DFT results

formula, symmetry, case, expt., functional, result
magnesium zinc scandium oxide (MgZn₁₂Sc₁₁O₁₂), P1̄, spin-restricted, -, r2SCAN, density 4.94 g/cm^3; energy of cohesion 4.92 eV/atom; N(E_F) 0.21 per eV per atom
zinc beryllium telluride (ZnBe₄Te₅), C2, -, -, r²SCAN+rVV10, density 5.23 g/cm^3; decomposition energy ΔE_d (compound minus competing phases) 9 meV per atom; energy of cohesion 3.44 eV/atom
palladium selenide (Pd₃Se), Cmcm, -, -, r2SCAN, density 9.93 g/cm^3; decomposition energy ΔE_d (compound minus competing phases) 20 meV per atom; energy of cohesion 3.90 eV/atom; N(E_F) 0.26 per eV per atom
MgZnGeO₃, P1̄, -, -, r2SCAN, density 4.37 g/cm^3; energy of cohesion 4.48 eV/atom
CmPS₃, R3̄c, -, -, r²SCAN+rVV10, density 6.33 g/cm^3; decomposition energy ΔE_d (compound minus competing phases) 327 meV per atom; energy of cohesion 4.37 eV/atom; N(E_F) 0.01 per eV per atom
Ga₄Se₃S, P3m1, -, -, r²SCAN+rVV10, density 4.79 g/cm^3; decomposition energy ΔE_d (compound minus competing phases) 8 meV per atom; energy of cohesion 3.61 eV/atom
strontium yttrium oxide (Sr₂Y₂O₅), Pnma, -, -, r2SCAN, density 4.72 g/cm^3; decomposition energy ΔE_d (compound minus competing phases) 100 meV per atom; energy of cohesion 6.27 eV/atom
strontium iron gold sulfide (Sr₂FeAuS₄), P4/mmm, -, -, r2SCAN, density 5.03 g/cm^3; decomposition energy ΔE_d (compound minus competing phases) 197 meV per atom; energy of cohesion 4.17 eV/atom; N(E_F) 0.14 per eV per atom
zinc telluride, P4/nmm, -, "ZnTe (F-43m): cohesive energy 2.4 eV per atom; ZnTe (cubic, F-43m): density 5.67 g/cm³ (single crystal)", r²SCAN+rVV10, density 5.82 g/cm^3; energy of cohesion 2.49 eV/atom
intermetallic Cr₂NiIn, C2/m, -, -, r2SCAN, density 7.66 g/cm^3; decomposition energy ΔE_d (compound minus competing phases) 50 meV per atom; energy of cohesion 3.57 eV/atom; N(E_F) 0.37 per eV per atom
CuAuO(SeO₃), P1̄, -, -, r²SCAN+rVV10, density 7.28 g/cm^3; decomposition energy ΔE_d (compound minus competing phases) 85 meV per atom; energy of cohesion 3.70 eV/atom
Cu3ScTi3O9, P3, -, -, r2SCAN, density 4.65 g/cm^3; decomposition energy ΔE_d (compound minus competing phases) 92 meV per atom; energy of cohesion 5.99 eV/atom
barium tungsten carbide (BaWC₂), I4/mmm, -, -, r²SCAN+rVV10, density 7.24 g/cm^3; decomposition energy ΔE_d (compound minus competing phases) 285 meV per atom; energy of cohesion 6.39 eV/atom; N(E_F) 0.21 per eV per atom
bcc elemental chromium, -, spin-restricted, "Cr (Im-3m): cohesive energy 397.48 kJ/mol (atomization enthalpy at 298 K, not 0 K); Cr (bcc, Im-3m): density 7.19 g/cm³ (293 K)", r2SCAN, density 7.63 g/cm^3; energy of cohesion 3.23 eV/atom; N(E_F) 0.585 per eV per atom
lanthanum nickel aluminum selenide (La₃NiAlSe₇), P6₃, -, -, r2SCAN, density 5.67 g/cm^3; decomposition energy ΔE_d (compound minus competing phases) -10 meV per atom; energy of cohesion 4.91 eV/atom
intermetallic Fe₂Ni₂Ir, C2/m, -, -, r2SCAN, density 11.61 g/cm^3; decomposition energy ΔE_d (compound minus competing phases) 76 meV per atom; energy of cohesion 5.23 eV/atom; N(E_F) 0.56 per eV per atom
vanadium nickel phosphide (VNi₃P₃), P2₁/m, -, -, r²SCAN+rVV10, density 6.33 g/cm^3; decomposition energy ΔE_d (compound minus competing phases) 56 meV per atom; energy of cohesion 4.92 eV/atom; N(E_F) 0.42 per eV per atom
tungsten ruthenium carbide (W₂RuC), P6̄m2, -, -, r2SCAN, density 15.77 g/cm^3; decomposition energy ΔE_d (compound minus competing phases) 107 meV per atom; energy of cohesion 7.46 eV/atom; N(E_F) 0.46 per eV per atom
silver rhodium hafnium oxide (Ag₂RhHfO₅), P2₁, -, -, r2SCAN, density 8.36 g/cm^3; decomposition energy ΔE_d (compound minus competing phases) 67 meV per atom; energy of cohesion 5.10 eV/atom; N(E_F) 0.12 per eV per atom
cobalt germanide (Co₅Ge), P2₁/m, -, -, r2SCAN, density 8.97 g/cm^3; decomposition energy ΔE_d (compound minus competing phases) 85 meV per atom; energy of cohesion 4.54 eV/atom; N(E_F) 0.73 per eV per atom
In₄As₂Se₃, C2, -, -, r²SCAN+rVV10, density 5.51 g/cm^3; decomposition energy ΔE_d (compound minus competing phases) 38 meV per atom; energy of cohesion 3.25 eV/atom
lithium zinc gallium sulfide (Li₃ZnGaS₄), Cm, spin-restricted, -, r2SCAN, density 2.82 g/cm^3; energy of cohesion 3.51 eV/atom
wurtzite lanthanum mononitride, -, -, "LaN (Fm-3m): cohesive energy 1205 kJ/mol (heats of formation); LaN (cubic, Fm-3m): density 6.85 g/cm³ (theoretical (fully dense) density)", r2SCAN, density 5.79 g/cm^3; energy of cohesion 5.86 eV/atom
intermetallic Co₂TiIn, Fm3̄m, -, -, PBEsol, density 8.67 g/cm^3; decomposition energy ΔE_d (compound minus competing phases) -10 meV per atom; N(E_F) 0.40 per eV per atom